First-principles data

Calculations on Sc3Sb2Se (Immm, #71) (temperature: 1200) with PET-MAD yield a max(αa, αb, αc) − min(αa, αb, αc) for 300–1200 K (MD, universal ML potential) of 1.6 ppm/°C.